| crystal | case | method | remark | distance from Co to its nearest atom [Å] |
|---|---|---|---|---|
| an extra Co atom in amorphous MgSiO3 | charge -1, mean over cells' lowest sites | r²SCAN | this method missed its lab check; a learned potential made the glass | 2.00 |
| Co atom inserted into amorphous Na2Si2O5 | in the +2 charge state, mean over the most stable site of each cell | r²SCAN | this method missed its lab check; a learned potential made the glass | 1.89 |
| Co atom inserted into amorphous Zr2Al2O7 | in the +2 charge state, mean over the most stable site of each cell | r²SCAN | this method missed its lab check; a learned potential made the glass | 1.96 |